At the SevenNet-0+D3(BJ) (machine-learned potential) level, trigonal Hg2SeTe3Zn2 (space group P3m1) (remark: without LO-TO splitting) shows a top optical phonon of 198 cm⁻¹.

According to MACE-MPA-0 (machine-learned potential), rhombohedral CdTe8Zn7 (space group R3m) (remark: without LO-TO splitting) has a top optical phonon of 181 cm⁻¹.

According to SevenNet-0 (machine-learned potential), Ca2Cu3Zn (space group R-3m) (remark: without LO-TO splitting) has a top optical phonon of 194 cm⁻¹.

At the MACE-MPA-0 (machine-learned potential) level, ScIrFeB2 (space group I-4m2) (remark: without LO-TO splitting) shows a top optical phonon of 442 cm⁻¹.

According to MACE-MPA-0+D3(BJ) (machine-learned potential), monoclinic CaO8P4Sr (space group Cm) (remark: without LO-TO splitting) has a top optical phonon of 928 cm⁻¹.

According to MACE-MPA-0 (machine-learned potential), V3Cr2C2N3 (space group R3m) (remark: without LO-TO splitting) has a top optical phonon of 625 cm⁻¹.

At the PET-OMat-S (machine-learned potential) level, tetragonal CaLa5S8 (space group I-4) (remark: without LO-TO splitting) shows a top optical phonon of 266 cm⁻¹.

At the PET-OMat-S (machine-learned potential) level, Sr2Pt3LiSb4 (space group P-4m2) (remark: without LO-TO splitting) shows a top optical phonon of 338 cm⁻¹.

According to PET-OMat-S (machine-learned potential), HfZr2Pt4Ge2Si2 (space group Immm) (remark: without LO-TO splitting) has a top optical phonon of 360 cm⁻¹.

According to PBEsol, CaPbC2O6 (space group R-3) (remark: without LO-TO splitting) has a top optical phonon of 1417 cm⁻¹.

At the SevenNet-0 (machine-learned potential) level, Mg2CdZn2S5 (space group I-4m2) (remark: without LO-TO splitting) shows a top optical phonon of 354 cm⁻¹.

According to PBEsol, orthorhombic BaO6PbTi2 (space group Amm2) (at 20 gigapascals) (remark: without LO-TO splitting) has a top optical phonon of 798 cm⁻¹.